At the r2SCAN+D3(BJ)-ATM level, Cd1 Ga4 P4 Se1 [R3m, No. 160] shows a formation energy per atom of -0.5 eV per atom.